We ran PET-OMAD-S (machine-learned potential) on Mg3Pd4As in C2/m, monoclinic and found that its average volume per atom is 15.4 Å³/atom.

When MgAg2Cu in I-4m2 is calculated with PBEsol, the average volume per atom is 15.6 Å³/atom.

We ran r2SCAN on a neutral Cu-on-Pd antisite (next to 4 Cu and 8 Pd) in NbPd6Cu in P4/mmm (32-atom cell, from the pure elements) and found that its energy of formation is 0.04 eV.

When Ni6Cu2SnPb11 in Pm is calculated with HISS, the average DOS within approximately ±0.4 eV of the Fermi level is 0.370 states/eV per atom.

We ran HSE06 on the TlHF2(1 0 0) surface in I4/mcm, tetragonal (14.6 Å film) and found that its surface energy σ is 0.12 J/m².

We ran rMS-RPBEl on the Rb2KAs(11-20) surface in P63/mmc, hexagonal (14.6 Å film) and found that its VBM depth below vacuum is 2.22 eV.

We ran PBEsol on the KRuTeO6(11-20) surface in P312, trigonal (5.2 Å film) (remark: not the ground state) and found that its largest on-site spin moment is 0.403 Bohr magnetons.

We ran r²SCAN+rVV10 on an As dopant on a S site (As_S) (site 4 of 4) in ordered Hf0.75Zr0.25S2 in C2/m, monoclinic (12.5% As) and found that its computed highest occupied to lowest unoccupied eigenvalue gap is 0.000 eV.

We ran WC on the Au5Zn4Al(1 1 0) surface in P4/mmm, tetragonal (6.7 Å film) (remark: doubtful: it includes the strain energy of another functional's geometry) and found that its surface energy σ is 1.29 J/m².

We ran SOGGA on a neutral Ag-on-In antisite (Ag_In) (next to 9 Ag and 3 In) in Ag5In4 in P-1, triclinic (36-atom cell) and found that its average DOS within approximately ±0.4 eV of the Fermi level is 0.332 states/eV per atom.

When the (001) surface of HfNb2Mo8 in C2/m (6.9 Å film) is calculated with HSE06 (remark: doubtful: it includes the strain energy of another functional's geometry), the surface energy σ is 3.28 J/m².

When Cr2TiHf2N5 in Imm2 is calculated with PBEsol, the magnetic moment per atom is 0.36 μB/atom.